With ωB97M-V//ωB97X-D3(BJ), we obtain for gaseous CoCp(SMe2) (name: (cyclopentadienyl)(dimethyl sulfide)cobalt) a Co 3d weight in the hole orbital created by vertical ionization of 91 %, a C 2p weight in the hole orbital created by vertical ionization of 6 % and a r_rms of the orbital vacated on vertical ionisation of 1.0 angstrom. Calculations on Te-substituted In2O3 (Ia-3, 3.12% of In atoms replaced, dopant density 9.5×10²⁰ cm⁻³) (periodic array of neutral dopants, site beside 6 O, at the undoped r2SCAN lattice, site symmetry 3, no spin-orbit coupling) with LAK on r2SCAN geometries (remark: not checked against measurements; another form is close in energy, and other methods may prefer it) yield a theoretical center of gravity of the in-gap impurity band relative to the valence-band maximum of 1.11 eV, a theoretical lower edge of the impurity band (IB) in the bandgap relative to E_V of 0.86 eV, a theoretical upper limit of the impurity-induced band of gap states above the valence band maximum (VBM) of 1.16 eV, a fractional occupation of the impurity band in the band gap of 100 %, an in-gap IB weight on Te of 24 % and a weight of the in-gap impurity band on the neighbors of Te of 57 %. With RPBE//r2SCAN+rVV10, we obtain for the ligand transfer F* + Ga(CH3)3 → CH3* + GaF(CH3)2, which hands CH3 to a top Hf atom (originally bonded to 5 F and 3 O) on fluorinated m-HfO2(-111) with 18.3 F/nm² (1.31 nm² cell) (remark: not checked against measurements; the starting site has a lower form; the surface is metastable, as it has a lower form) a ΔE of the deepest bound state found vs. the separated reactants of -0.84 eV and a reaction energy from the deepest bound state found to the separated products of 1.93 eV. With HSE06 hybrid DFT, we obtain for a nickel dopant on a zinc site (Ni_Zn) in zinc telluride (ZnTe) (net spin 2 μB at charge 0 and 1 μB at charge -1) (remark: such values missed their lab check) an emission linewidth at 0 K for electron capture by the 0 charge state of 0.11 eV and an emission bandwidth at 0 K for hole capture by a center of charge -1 of 0.12 eV. With rev-vdW-DF2//r2SCAN+rVV10, we obtain for the etch step (*O)3Si(OSi(CH3)3) + HF(g) + HF(g) → (*O)3SiF + HF(g) + Si(CH3)3(OH)(g) (HF replacing OSi(CH3)3, with a second HF as the proton's relay) on amorphous SiO2 with 2.1 OSiMe3 and 2.1 OH per nm² (at the Si that starts bonded to O at 1.59, O at 1.61, O at 1.65 and O at 1.65 Å, whose 1.59 Å bond breaks, 1.45 nm² cell) (remark: r2SCAN+rVV10 missed its lab check on barriers; one patch of a glass that a learned potential made; one site of one small amorphous model) a reaction barrier measured from the adsorbed initial state of 0.82 eV, an E(TS) − E(separated reactants) of -0.09 eV and a largest forward energy span between any two states of the reaction profile, including desorption of 1.03 eV. With harmonic transition-state theory on optB88-vdW//rev-vdW-DF2, we obtain for the fragmentation of adsorbed Ni(CO)3 into Ni(CO)2 and CO adspecies on Al-terminated NiAl(100) (remark: the same calculation in rev-vdW-DF2 missed its lab check on barriers) a log10 of the forward rate coefficient in s⁻¹ at 200 °C of 12.4, a log10 of the forward rate coefficient in s⁻¹ at 300 °C of 12.4, a log10 of the forward rate coefficient in s⁻¹ at 400 °C of 12.5 and a common logarithm of the rate constant of the back reaction in s⁻¹ per site, at 300 °C and unit coverages of 1.1. Calculations on an O atom (bonded to 2 Ga and 1 Zn; 3.08 Å from the defect) at interstitial H (charge +1; as a hydroxyl; nearest metals Ga at 2.5 Å, Zn at 2.6 Å, Ga at 3.2 Å, Zn at 3.3 Å and Ga at 3.3 Å) in Ga-Zn-O in the amorphous phase (Ga:Zn at. ratio 2:1) with LAK on r2SCAN geometries (remark: such values missed their lab check; a learned potential made the glass; includes a lasting rearrangement of the glass) yield a ¹⁷O NMR quadrupolar coupling parameter C_Q of 5.54 MHz. Calculations on N on O's site next to Zr on Al's site in α-Al2O3 in R-3c (charge -1, spin 1/2, about C1 symmetry, nucleus: Al with 6 O at 1.80 to 2.02 Å, 3.21 Å from the atom with the most spin) with PBEsol on HSE06 geometries yield a ²⁷Al quadrupolar coupling constant of -4.55 MHz and an atomic spin population (Voronoi partitioning) of 0.009 electrons. Calculations on a Si dangling bond (backed by three C) near the interface of Al2O3 on 4H-SiC(0001) (0.8 Å into the 4H-SiC from interface 1, the Si face, (0001), of 4H-SiC against Al2O3, total charge 0, reaction: Si• + NH3 → Si-NH2 + H) with HISS (remark: one path at one site in one model; an end point may not be fully relaxed; the path dips below its start; not checked against measurements) yield a reaction energy (negative = exothermic) of -0.39 eV. Calculations on an N dangling bond (backed by two Si) with added CH3 near the interface of Si4O5N2 on Si(001) (4.5 Å into the amorphous Si4O5N2 from interface 2) with r2SCAN meta-GGA (remark: one site in one model; shallow levels aren't counted; a lower structure may be missing) yield a charge state of lowest formation energy over the whole Si band gap of 0.00 e. Calculations on gaseous Cu(nacnac)(NCMe) (name: (acetonitrile)(N,N'-dimethyl-2,4-pentanediiminato)copper) with B2GP-PLYP-D3(BJ)//ωB97X-D3(BJ) (remark: not checked against measurements; spin-contaminated) yield a vertical IP of 6.73 eV and an adiabatic ionization energy (rearranged cation) of 6.24 eV. With ωB97X-D3(BJ), we obtain for the post-reactive complex for PtHCl(CO)2 + AlH3 → PtH2(CO)2 + AlH2Cl (ligand exchange, gas phase) (singlet) an Al-Cl bond distance (bond that forms during the reaction) of 2.11 angstrom and a Mayer bond order of the new Al–Cl bond made by the reaction of 1.13. Calculations on Re transport along the Σ11 (113)/[1-10] symmetric tilt grain boundary in face-centred cubic Ir with RPBE (remark: the same calculation in r2SCAN missed its lab check) yield a migration energy of the substitutional rhenium–iridium vacancy complex along [1-10] of 1.53 eV and a migration energy of the substitutional rhenium–iridium vacancy complex along [33-2] of 2.98 eV. With RPBE, we obtain for titanium nitride (TiN) in Fm-3m (in shear on (111) along [11-2], other stresses relaxed) (remark: past the first instability in r2SCAN) a true (Cauchy) shear stress when sheared by 38.5% of 42.6 GPa, a true (Cauchy) shear stress when sheared by 42% of 43.2 GPa, a true (Cauchy) shear stress when sheared by 45.5% of 43.0 GPa, a true (Cauchy) shear stress when sheared by 49% of 42.4 GPa and a true (Cauchy) shear stress when sheared by 52.5% of 41.4 GPa. Calculations on the reaction Al(CH3)2* → Al(CH3)* + CH3* on Al-terminated D023-ZrAl3(110) with harmonic transition-state theory on rev-vdW-DF2 (remark: this method missed its lab check on barriers) yield a log10 of the forward rate coefficient in s⁻¹ at 200 °C of 12.6, a log10 of the forward rate coefficient in s⁻¹ at 300 °C of 12.7, a log10 of the forward rate coefficient in s⁻¹ at 400 °C of 12.7 and a common logarithm of the rate constant of the back reaction in s⁻¹ per site, at 300 °C and unit coverages of 10.9. Calculations on gaseous SnH2(tBu) (name: (tert-butyl)dihydridotin) with binary-encounter-Bethe (BEB) theory on G0W0 levels//ωB97X-D3(BJ) (remark: not checked against measurements) yield an electron-impact total ionization cross section (TICS) at 8 eV of 0.0287 Å², an electron-impact total ionization cross section (TICS) at 10 eV of 0.477 Å², an electron-impact total ionization cross section (TICS) at 12 eV of 1.27 Å², an electron-impact total ionization cross section (TICS) at 15 eV of 3.33 Å², an electron-impact total ionization cross section (TICS) at 20 eV of 7.52 Å² and an electron-impact total ionization cross section (TICS) at 30 eV of 13.0 Å². With r2SCAN meta-GGA, we obtain for 4H-SiC (P63mc) with Pb on 6.25% of the Si sites (3.0×10²¹ cm⁻³) (periodic array of neutral dopants, site beside 4 C (hexagonal), at the undoped r2SCAN lattice, a competing form, moved to the site beside 4 C (quasi-cubic), site symmetry 3m) (remark: not checked against measurements) a relative energy ΔE with respect to the lowest-energy configuration of site symmetry 3m of 0.10 eV, an average bond length around Pb of 2.107 angstrom, a min. NN distance of Pb of 2.101 angstrom, a d_max(Pb–NN) of 2.126 angstrom and an off-centre displacement of lead of 0.06 angstrom. With r2SCAN-D4//ωB97X-D3(BJ), we obtain for the reaction of NbI5 with SiH2Cl2 to form Nb(SiHCl2)I4 and HI in the gas phase (remark: not checked against measurements) an enthalpy barrier at 298 K with respect to the free reactants on the singlet potential energy surface of 91.5 kJ/mol. With LAK on r2SCAN geometries, we obtain for cubic BN (F-43m) with Mg/(Mg+B) = 6.25% (5.3×10²¹ cm⁻³) (periodic array of neutral dopants, at the undoped r2SCAN lattice, no spin-orbit coupling) (remark: not checked against measurements) a free-hole density normalized to the dopant density (p/N_dop) of 1. Calculations on the gas-phase ligand-exchange reaction SiHCl3 + SiF4 → SiCl3F + SiHF3 with PW6B95-D3(BJ)//ωB97X-D3(BJ) (remark: not checked against measurements) yield an enthalpy barrier at 298 K with respect to the free reactants on the singlet potential energy surface of 178.8 kJ/mol. With HISS, we obtain for one excess H2O in molecular or dissociated (2 OH) form in a-InGaZnO (In/Ga/Zn = 1/4/1) (mean over sites beside voids, Fermi level at the conduction band minimum, against water vapour) (remark: a learned potential made the glass; not checked against measurements, and a related check on crystals missed; without dispersion) a defect formation energy in charge state 0, two-hydroxyl configuration of -0.58 eV and an E_f at q = 0, intact molecule of -0.24 eV. With HSE06 hybrid DFT, we obtain for free-standing single layer of 1T-HfS2 with one adsorbed chromium atom (remark: depends on the cell's size; such values missed their lab check) a (−/2−) thermodynamic transition level above the valence band edge of 2.60 eV, a (−/2−) thermodynamic transition level below the conduction band edge of -0.42 eV and a position of the -1/-2 defect transition level relative to E_vac of -4.46 eV. With TASK on r2SCAN geometries, we obtain for Hf_Ga-doped α-Ga2O3 (R-3c) at 6.25% Ga-site occupancy (2.6×10^21 cm^-3) (periodic array of neutral dopants, at the undoped r2SCAN lattice, no spin-orbit coupling) (remark: not checked against measurements) an E_F − E_C (rigid-band approximation, undoped host at the same electron concentration) of 1.726 eV and a D(E_F) for rigid bands of the pure host at matched electron density of 3.1e+21 per eV per cm³. Calculations on F on O's site next to W on Hf's site in HfZrO4 in Pc (polar orthorhombic phase, Hf and Zr in alternate (001) planes, charge -1, spin 1, on the O site with 2 Hf and 1 Zr at a mean 2.11 Å, about C1 symmetry, nucleus: O with 1 W at 2.05 Å, 1 Hf at 2.11 Å and 2 Zr at 2.13 to 2.22 Å, 2.05 Å from the atom with the most spin) with HSE06 hybrid DFT yield a smallest-magnitude principal value of the ¹⁷O hyperfine tensor of -0.42 MHz, an oxygen-17 hyperfine interaction tensor eigenvalue with the middle absolute value of -3.04 MHz, a largest-magnitude principal value of the ¹⁷O hyperfine tensor of 7.18 MHz and an A_iso^core(¹⁷O) of 1.47 MHz.